First-principles data

When anatase HfO2 (I41/amd, tetragonal) is calculated with r²SCAN, the density is 8.32 g/cm³, the energy above competing phases is 33 meV/atom and the cohesive energy is 7.78 eV/atom. Experimentally, HfO2 (monoclinic, P21/c) has a cohesive energy of 7.81 eV per atom (atomization enthalpy at 298 K, thermochemical cycle). Experimentally, HfO2 (tetragonal, P42/nmc) has a density of 10 g/cm³.

We ran r²SCAN on a (100)-oriented surface of Pd3Pt2In3 (Cmmm, orthorhombic) and found that its surface energy is 1.1 J/m2.

When Sc2SiS (Cmcm, orthorhombic) is calculated with phonons alone in r2SCAN, at 300 K, the mean free path of electrons at 300 K in r2SCAN, with any correction for spin-orbit coupling is 6.0 nm and the phonon-limited resistivity at 300 K is 38.84 μΩ cm.

We ran r²SCAN on MoO3 (Pmc21, orthorhombic) and found that its density is 4.38 g/cm³, its energy above competing phases is 15 meV/atom and its cohesive energy is 5.59 eV/atom. Experiment gives MoO3 (molybdite, Pnma) a density of 4.71 g/cm³ (299 K, X-ray density). Experiment gives MoO3 (orthorhombic, Pnma) a cohesive energy of 2136 kJ/mol (atomization energy at 0 K).

We ran r²SCAN on CaSO4 (I41/amd, tetragonal) and found that its formation energy is -2.4 eV/atom. Experimentally, CaSO4 (Cmcm) has a formation enthalpy of -1433.6 kJ/mol, or -2.4764 eV/atom (from sum of reaction enthalpies).

We ran r2SCAN+rVV10 on the (10-2) surface of Cs2Te2S (P21) and found that its surface energy is 0.3 J/m2.

When the (230) surface of ZnBe3Se4 (Pmn21) is calculated with r2SCAN+rVV10, the surface energy is 0.6 J/m2.

We ran r2SCAN+U, harmonic on KAgV2Te2O12 (Cc, monoclinic) and found that its lowest optical phonon at Γ (negative if imaginary) by r2SCAN+U is 46 cm⁻¹, its highest phonon at Γ without the LO shift by r2SCAN+U is 1012 cm⁻¹, its lowest phonon among the waves that double the cell (negative if imaginary) by r2SCAN+U is 41 cm⁻¹, its most imaginary phonon (negative, or 0 if there is none) by r2SCAN+U is 0 cm⁻¹, its top of the phonon spectrum by r2SCAN+U is 1015 cm⁻¹ and its mean phonon frequency by r2SCAN+U is 374 cm⁻¹.

We ran QSGW with the vertex on YGeAsO6 (P312, trigonal) and found that its band gap by QSGW with the vertex is 7.37 eV and its least direct gap by QSGW with the vertex is 7.67 eV.

We ran Boltzmann equation in r2SCAN on Cu2Pt4SiB2S10 (P2221, orthorhombic) (temperature: 300) and found that its mean width of the phonons, as a share of their frequency, in r2SCAN at 300 K is 0.9 % and its share of the lattice thermal conductivity that is tunnelling between modes at 300 K by the Boltzmann equation in r2SCAN is 2.02 %.

We ran PBEsol, for the best-conducting or the mean polarisation on CaLaAg2O4 (P4/mmm, tetragonal) (wavelength: 633, thickness: 10) and found that its energy of the lowest plasmon for the best-conducting or the mean polarisation is 1.80 eV and its photon energy at which transitions between bands give an ε2 of 1 for the best-conducting or the mean polarisation is 2.28 eV.

We ran strained cells' levels (r2SCAN, without spin-orbit coupling) on CsGaP2 (Cmme, orthorhombic) and found that its holes' deformation potential is 1.8 eV.